Calculated properties

| Crystal | Space group | System | Method | Remark | Result | experiment |
|---|---|---|---|---|---|---|
| rhombohedral vanadium iron silicide (V3Fe3Si2) | R32 | - | r²SCAN | - | max. atomic moment 1.95 Bohr magnetons; saturation magnetisation μ_0M_s 0.00 T; absolute spin polarisation at the Fermi level 0.00 %; min(E_non-FM) − EFM -8 meV per magnetic atom | - |
| monoclinic GeO(SeO4) | C2/c | - | r²SCAN | - | ΔEf -1.00 eV atom⁻¹ | - |
| triclinic In2AsO4I | P-1 | - | r²SCAN+rVV10 | - | ΔEf -1.49 eV atom⁻¹ | - |
| hexagonal rubidium hafnium nitride (RbHf9N10) | P-6m2 | - | r²SCAN | - | elongation ratio of the Wulff shape 1; percentage of total facet area from the dominant form in the equilibrium morphology 81 %; 5 nm particle formation energy -1.689 eV atom⁻¹ | - |
| orthorhombic BaGeN2 | Cmce | - | PBEsol | - | shear modulus 26 GPa; Young's modulus 71 GPa | - |
| cubic rubidium lithium cerium fluoride (Rb2LiCeF6) | Fm-3m | - | r²SCAN+U | the magnetic order is undecided | net magnetization 0.10 μB/atom | - |
| trigonal Bi4GeSe7 | P-3m1 | - | r²SCAN+D4 | - | net magnetization 0.00 μB/atom | - |
| cubic Sc3CSb | Pm-3m | (100) face | r²SCAN+rVV10 | - | γ_surf 1.26 J/m^2 | - |
| hexagonal Ni2SbTe2 | P63/mmc | - | r²SCAN | - | ρ_calc 7.56 g/cm3; energy relative to the most stable decomposition products -36 meV per atom; energy of cohesion 3.55 eV atom⁻¹; total DOS at the Fermi energy 0.44 per eV per atom | - |
| AcN2 | P3121 | - | r²SCAN | - | shear modulus 47 GPa; Young's modulus 123 GPa | - |
| tetragonal HgScInSnS6 | I41md | (112) face | r²SCAN+rVV10 | - | γ_surf 0.47 J/m^2 | - |
| tetragonal intermetallic Ta8CuAu3 | P4/mmm | - | r²SCAN | - | net magnetization 0.00 μB/atom | - |
| CsYMgTe3 | Cmcm | - | r²SCAN+rVV10 | - | bulk modulus B0 21 GPa | - |
| HgAl2O4 | Fd-3m | - | HSEsol | - | ΔEf -2.34 eV atom⁻¹ | - |
| Hg2Ta2O7 | Fd-3m | - | r²SCAN+rVV10 | - | ρ_calc 10.17 g/cm3; energy relative to the most stable decomposition products -27 meV per atom; energy of cohesion 5.63 eV atom⁻¹ | - |
| Sr16W7PoO40 | P1 | - | r²SCANh | - | calculated band gap with SOC 3.67 eV; ρ_calc 6.60 g/cm3; energy relative to the most stable decomposition products 14 meV per atom | - |
| cubic sodium yttrium palladium boride (NaYPd6B) | F-43m | - | r²SCAN | - | V/N 15.5 Å^3/atom | - |
| Y4In2Se7 | C2/m | (113) surface | r²SCAN+rVV10 | perhaps lowered by a distortion | γ_surf 0.73 J/m^2 | - |
| orthorhombic Ta2Nb3O11Cl2 | Amm2 | - | r²SCAN+D4 | - | area-normalized exfoliation energy 8.6 meV/Å² | - |
| orthorhombic thorium uranium carbide (Th3UC4) | Cmmm | (201) face | r²SCAN | on (201), N next to Th, H to C | r²SCAN co-adsorption energy of adjacent NH3 fragments -1.60 eV | - |
| monoclinic scandium(III) sulfide | C2/m | - | HSE06 | - | calculated electronic band gap 2.16 eV | Sc2S3 (Fddd): band gap = 2.8 eV |
| Sr2CaAl2As2P2 | C2/c | - | r²SCAN | - | V/N 24.8 Å^3/atom | - |
| monoclinic MnFeSi2Te2 | C2/m | - | r²SCAN | - | ρ_calc 5.93 g/cm3; energy relative to the most stable decomposition products 252 meV per atom; energy of cohesion 3.72 eV atom⁻¹; total DOS at the Fermi energy 0.21 per eV per atom | - |
| tetragonal BaLa9Ge2S8 | P4/nmm | - | r²SCAN | - | V/N 27.3 Å^3/atom | - |
| CaTiAl4 | P4/nmm | (001) surface | r²SCAN | - | work function Φ 3.24 eV | - |
| tetragonal bismuth scandium titanium oxide (BiScTiO6) | I4 | - | r²SCAN | - | ρ_calc 4.86 g/cm3; energy relative to the most stable decomposition products 142 meV per atom; energy of cohesion 5.54 eV atom⁻¹ | - |
| monoclinic MgAl2GeN4 | Pc | - | G0W0@r²SCAN (with r²SCAN's spin-orbit coupling added) | - | calculated direct bandgap Eg,dir (G0W0 with SOC) 5.20 eV; calculated Eg,dir − Eg (G0W0+SOC) 0.00 eV | - |
| monoclinic lithium scandium titanium nitride (LiSc2Ti2N5) | C2 | - | HSE06 | - | calculated electronic band gap 1.29 eV | - |
| monoclinic zirconium tantalum carbide (ZrTa5C5) | C2/m | (101) face | r²SCAN | - | work function Φ 3.64 eV | - |
| orthorhombic chromium niobate | Cmmm | - | r²SCAN+U | - | ρ_calc 5.33 g/cm3 | - |
| orthorhombic Ba2WO2N2 | Pnma | - | r²SCAN | - | net magnetization 0.00 μB/atom | - |
| triclinic KLiCa2Mg2Mn2V2(PO4)6 | P1 | - | r²SCAN+U | - | shear modulus 49 GPa; Young's modulus 126 GPa | - |